crystal & symmetry & case & functional & remark & result \\
\hline
As$_2$PtSrZn & I-4m2 & - & PBEsol & - & density of states N(E) averaged over approximately E$_F$ ± 0.2 eV 0.402 states/eV per atom \\
Ag$_2$Al$_4$Cu & R3m & (0001) plane strained biaxially by -1% & PBEsol & doubtful & density of states N(E) averaged over approximately E$_F$ ± 0.2 eV 0.284 states/eV per atom \\
CFeGaSc$_2$ & P4/mmm & - & optB86b-vdW & - & density of states N(E) averaged over approximately E$_F$ ± 0.2 eV 0.635 states/eV per atom \\
B$_4$Ta$_3$ & Immm & - & LDA & - & density of states N(E) averaged over approximately E$_F$ ± 0.2 eV 0.269 states/eV per atom \\
AlAu$_2$Zr & P6$_3$/mmc & (0001) plane strained biaxially by -0.8% & PBEsol & - & density of states N(E) averaged over approximately E$_F$ ± 0.2 eV 0.515 states/eV per atom; elastic strain energy 1.965 meV/atom; average in-plane stress (tensile positive) -2.172 GPa \\
Ga$_3$SnSr$_2$Zn$_4$ & P-4m2 & 2 GPa & TPSS & - & density of states N(E) averaged over approximately E$_F$ ± 0.2 eV 0.337 states/eV per atom \\
Lu$_3$Ru$_2$Zn$_4$ & C2/m & using the La$_3$Ru$_2$Zn$_4$ cell parameters & HSE06 & - & density of states N(E) averaged over approximately E$_F$ ± 0.2 eV 0.421 states/eV per atom \\
A15 triniobium aluminide & - & 4.5 GPa & PBEsol & - & density of states N(E) averaged over approximately E$_F$ ± 0.2 eV 1.463 states/eV per atom \\
AuPd$_4$Sc & F-43m & - & HISS & - & density of states N(E) averaged over approximately E$_F$ ± 0.2 eV 0.421 states/eV per atom \\
BaAuAg & C2/m & -0.75% uniaxial strain along [100] & r²SCAN & - & density of states N(E) averaged over approximately E$_F$ ± 0.2 eV 0.372 states/eV per atom; elastic strain energy 0.246 meV/atom; tension-positive uniaxial stress -0.357 GPa \\
CeIrAl4Ga2 & P4/mmm & at 6 GPa & PBEsol+SOC & - & density of states N(E) averaged over approximately E$_F$ ± 0.2 eV 1.110 states/eV per atom \\
HfSnSe2Te2 & C2/m & - & r2SCAN+rVV10 & - & density of states N(E) averaged over approximately E$_F$ ± 0.2 eV 0.405 states/eV per atom \\
Ac$_2$NaOsSe$_6$ & Fm-3m & - & BEEF-vdW & - & density of states N(E) averaged over approximately E$_F$ ± 0.2 eV 1.021 states/eV per atom \\
LaZr2Al & Cmcm & - & r²SCAN & - & density of states N(E) averaged over approximately E$_F$ ± 0.2 eV 1.141 states/eV per atom \\
TaTiW$_3$ & Fmm2 & - & r2SCAN+rVV10 & - & density of states N(E) averaged over approximately E$_F$ ± 0.2 eV 0.852 states/eV per atom \\
LaPb$_2$Pt$_2$ & P4/nmm & - & WC & - & density of states N(E) averaged over approximately E$_F$ ± 0.2 eV 0.606 states/eV per atom \\
Cd$_2$HgSe$_3$ & I4/mmm & - & PBEsol & - & density of states N(E) averaged over approximately E$_F$ ± 0.2 eV 0.360 states/eV per atom \\
Al$_2$Ni$_3$PdSc$_2$ & P3m1 & - & r2SCAN-L & doubtful: the average over energy may be far from the value at the Fermi level itself, and can even change the other way & density of states N(E) averaged over approximately E$_F$ ± 0.2 eV 0.723 states/eV per atom \\
CHfNV & R3m & - & PBEsol & - & density of states N(E) averaged over approximately E$_F$ ± 0.2 eV 0.439 states/eV per atom; average v$_F$ 4.097 10⁵ m/s \\
Co7Pd & P-6m2 & - & LDA & - & density of states N(E) averaged over approximately E$_F$ ± 0.2 eV 0.853 states/eV per atom; spin polarization around the Fermi energy -61.85 %; highest spin moment of any atom 1.611 μB \\
AgFLaSb & P4/nmm & - & WC & - & density of states N(E) averaged over approximately E$_F$ ± 0.2 eV 0.038 states/eV per atom \\
L12 Pd$_3$Ti & - & -3.6% uniaxial deformation along [111], cell otherwise fixed & PBEsol & - & density of states N(E) averaged over approximately E$_F$ ± 0.2 eV 0.509 states/eV per atom; average v$_F$ 2.246 10⁵ m/s; elastic strain energy 24.86 meV/atom; tension-positive uniaxial stress -15.81 GPa \\
Ni$_2$U & Cmcm & - & PBEsol & - & density of states N(E) averaged over approximately E$_F$ ± 0.2 eV 1.938 states/eV per atom \\
C15 LaOs2 & Fd-3m & - & r²SCAN & - & density of states N(E) averaged over approximately E$_F$ ± 0.2 eV 1.178 states/eV per atom; elastic stiffness coefficient c$_{11}$ 177.0 GPa; elastic stiffness coefficient c$_{12}$ 199.1 GPa; elastic stiffness coefficient c$_{44}$ 6.06 GPa \\